Formula & Theory & Remark & Thermochemical threshold energy at 0 K [eV] \\
\hline
Cl⁻ + ZrH⁺ ion-pair channel of gas-phase ZrHCl under electron impact & ωB97M-V//ωB97X-D3(BJ) & not checked against measurements & 8.10 \\